DFT results

| Crystal | Space group | Case | Method | Remark | Result |
|---|---|---|---|---|---|
| NaGeAs | P63mc | - | PET-OMat-S (machine-learned potential) | without LO-TO splitting | highest-frequency Γ mode without LO–TO splitting 261 cm^-1 |
| V2SSeTe2 | R3m | on the lattice of Zr2SSeTe2 | HLE17 | - | electronic density of states near the Fermi level (within about 0.2 eV) 0.753 states/eV per atom; spin polarization P close to the Fermi level 53.66 %; maximum spin magnetic moment on a single atom 2.389 μ_B |
| LuLaN₂ | R3̄m | - | r2SCAN+rVV10 | - | volume 15.7 A^3/atom |
| Sc₂PdCu | P4/mmm | - | r2SCAN | without LO-TO splitting | highest-frequency Γ mode without LO–TO splitting 261 cm^-1 |
| TaNbPd | P4/nmm | - | PET-MAD-S 1.6 (machine-learned potential) | - | C44 58.74 GPa; VRH Poisson's ratio 0.374; aggregate compressional wave velocity VP 4.114 km/s; isotropic aggregate VS 1.846 km/s; Debye temperature ΘD from the average sound velocity 240.9 K |
| ScRuCo₂C | P4/mmm | - | PBEsol | - | magnetization M 0.19 μB per atom |
| Zr₂InN MAX phase | - | uniaxially strained by +0.75% along [0001] | WC | - | electronic density of states near the Fermi level (within about 0.2 eV) 0.408 states/eV per atom |
| NaTaF₆ | Fm3̄m | - | PBEsol | doubtful | conduction-band effective mass 7.41 m0 |